## tetragonal barium titanate [P4mm, no. 99], cobalt dopant on a titanium site
r²SCAN with HSE06 band edges results
remark: By its imaginary polar vibration the perfect crystal would distort at 0 K, and these numbers are for the undistorted form
zero-phonon line energy E$_{ZPL}$ for capture of a hole by the defect with charge -2: 1.66 eV
reorganization energy for hole capture by the q = -2 defect: 0.74 eV
average phonon energy for hole capture in charge state -2: 68 meV
lower bound to the Huang-Rhys S factor for hole capture at a centre in charge state -2: 10.9
classical barrier for nonradiative hole capture in charge state -2: 0.29 eV
luminescence band maximum for radiative capture of a hole by the defect with charge -2: 0.92 eV

## CuAu-ordered copper indium sulfide, indium-on-sulfur antisite
HSE06 results
zero-phonon line energy E$_{ZPL}$ for capture of a hole by the defect with charge 0: 0.83 eV
reorganization energy for hole capture by the q = 0 defect: 0.28 eV
average phonon energy for hole capture in charge state 0: 19 meV
lower bound to the Huang-Rhys S factor for hole capture at a centre in charge state 0: 14.6
classical barrier for nonradiative hole capture in charge state 0: 0.27 eV
luminescence band maximum for radiative capture of a hole by the defect with charge 0: 0.55 eV

## monoclinic C$_{12}$H$_{16}$CaK$_{2}$N$_{12}$O$_{16}$ [C2/m, no. 12], missing hydrogen atom, 8j site at (0.18, 0.31, 0.17)
r²SCAN+rVV10 with HSE06 band edges results
E$_{ZPL}$ (electron capture, initial charge 0): 4.26 eV

## altaite (lead telluride), cobalt dopant on a lead site
HSE06 results
remark: further charges may be stable
zero-phonon line energy E$_{ZPL}$ for capture of a hole by the defect with charge -1: 0.91 eV
reorganization energy for hole capture by the q = -1 defect: 0.17 eV
average phonon energy for hole capture in charge state -1: 10 meV
luminescence band maximum for radiative capture of a hole by the defect with charge -1: 0.74 eV
emission FWHM at 300 K for hole capture in charge state -1: 0.22 eV

## hexagonal Ta$_{6}$O$_{19}$Te$_{2}$ [P6$_{3}$/m, no. 176], tungsten dopant on a tantalum site
r²SCAN+rVV10 with HSE06 band edges results
zero-phonon line energy E$_{ZPL}$ for capture of a hole by the defect with charge 0: 3.27 eV
reorganization energy for hole capture by the q = 0 defect: 0.69 eV
average phonon energy for hole capture in charge state 0: 92 meV
classical barrier for nonradiative hole capture in charge state 0: 2.42 eV
luminescence band maximum for radiative capture of a hole by the defect with charge 0: 2.58 eV
emission FWHM at 300 K for hole capture in charge state 0: 0.61 eV

## 2H-tungsten disulfide [P6$_{3}$/mmc, no. 194], phosphorus dopant on a tungsten site
r²SCAN+rVV10 with HSE06 band edges results
remark: further charges may be stable
E$_{ZPL}$ (electron capture, initial charge 0): 1.22 eV
relaxation energy E$_{rel}$ (electron capture, initial charge 0): 0.02 eV
emission peak energy for radiative electron capture in charge state 0: 1.20 eV
FWHM at 300 K of the luminescence from electron capture by a centre of charge 0: 0.08 eV

## rhombohedral yttrium oxyfluoride [R$\bar{3}$m, no. 166], tungsten interstitial
r²SCAN with HSE06 band edges results
remark: further charges may be stable
E$_{ZPL}$ (electron capture, initial charge +3): 4.04 eV
relaxation energy E$_{rel}$ (electron capture, initial charge +3): 0.82 eV
average phonon energy for electron capture in charge state +3: 59 meV
lower bound on the electron–phonon coupling strength (Huang–Rhys S) for electron capture at defect charge +3: 13.9
classical ΔE$_{b}$ for nonradiative electron capture at charge +3: 3.18 eV
emission peak energy for radiative electron capture in charge state +3: 3.22 eV

## monoclinic BeNa$_{2}$B$_{2}$O$_{5}$ [C2/c, no. 15], interstitial boron
r²SCAN with HSE06 band edges results
remark: further charges may be stable
zero-phonon line energy E$_{ZPL}$ for capture of a hole by the defect with charge 0: 4.63 eV
reorganization energy for hole capture by the q = 0 defect: 1.21 eV
average phonon energy for hole capture in charge state 0: 138 meV
lower bound to the Huang-Rhys S factor for hole capture at a centre in charge state 0: 8.8
classical barrier for nonradiative hole capture in charge state 0: 2.41 eV
luminescence band maximum for radiative capture of a hole by the defect with charge 0: 3.42 eV

## M-holmium tantalate, tungsten dopant on a tantalum site
r²SCAN with HSE06 band edges results
remark: further charges may be stable
zero-phonon line energy E$_{ZPL}$ for capture of a hole by the defect with charge 0: 3.99 eV
reorganization energy for hole capture by the q = 0 defect: 0.95 eV
average phonon energy for hole capture in charge state 0: 83 meV
lower bound to the Huang-Rhys S factor for hole capture at a centre in charge state 0: 11.5
classical barrier for nonradiative hole capture in charge state 0: 2.41 eV
luminescence band maximum for radiative capture of a hole by the defect with charge 0: 3.03 eV

## Hf2ON2 [P1], Nb on Hf's site, site 1a at 0.0 0.51 0.5
r²SCAN with HSE06 band edges results
remark: further charges may be stable
zero-phonon line energy E$_{ZPL}$ for capture of a hole by the defect with charge 0: 2.76 eV
reorganization energy for hole capture by the q = 0 defect: 0.48 eV
average phonon energy for hole capture in charge state 0: 77 meV
lower bound to the Huang-Rhys S factor for hole capture at a centre in charge state 0: 6.2
classical barrier for nonradiative hole capture in charge state 0: 2.71 eV
luminescence band maximum for radiative capture of a hole by the defect with charge 0: 2.28 eV

## triclinic Nb$_{3}$Bi$_{7}$O$_{18}$ [P1, no. 1], chromium dopant on a niobium site, on the 1a site, fractional coordinates 0.83, 0.64, 0.79
r²SCAN with HSE06 band edges results
E$_{ZPL}$ (electron capture, initial charge -1): 1.64 eV

## stibiocolumbite (NbSbO$_{4}$), interstitial niobium
r²SCAN with HSE06 band edges results
remark: further charges may be stable
zero-phonon line energy E$_{ZPL}$ for capture of a hole by the defect with charge 0: 2.43 eV
reorganization energy for hole capture by the q = 0 defect: 0.33 eV
luminescence band maximum for radiative capture of a hole by the defect with charge 0: 2.10 eV
emission FWHM at 300 K for hole capture in charge state 0: 0.45 eV